Computed values

When Mn2Si in Fm-3m is calculated with r2SCAN, the volume per atom is 16.5 Å³ per atom.

We ran r2SCAN on HoMn12 in I-4m2 and found that its volume per atom is 15.8 Å³ per atom.